First-principles data

bare (-111) surface of monoclinic ZrO2, Zr atom (in C6H18N3Zr; bonded to 3 N, and to 3 O of the surface) of reacted Zr(NMe2)4 (split into C6H18N3Zr (on O and Zr) and C2H6N (on Zr)), adsorbate coverage of 0.75 per nm²
functional: r²SCAN on r²SCAN+rVV10 geometries
remark: other products may be lower
ground-state partial charge on Zr from Bader analysis: 2.48 e
Bader charge on Zr in the core-hole state, including the charge of the hole: 2.44 e
Bader electron gain ΔN of the adsorbate in response to core ionization (overestimates the transferred charge): 0.44